DFT results

The removal of one surface atom as SiH3(g) on H-adsorbed Si(111) (θ = 15.6 H/nm², clean starting surface: 2×2 with adatoms and rest atoms) (lateral cell area of 1.53 nm²) was studied in RPBE//r2SCAN+rVV10 (remark: not checked against measurements; a rebuilt layer, which a real surface needn't reach; an upper bound), where its energy cost of removal at the easiest site found, with any ligands abstracted from the surface equals 2.27 eV.